DFT results

Within PET-MAD-S 1.6 (machine-learned potential), Mg4Te3Se (P-43m) is found to have a formation energy per atom of -1.17 eV per atom.
Within GGA-PBEsol, SnHfPb₂O₆ (I4mm) is found to have a formation energy per atom of -2.02 eV per atom.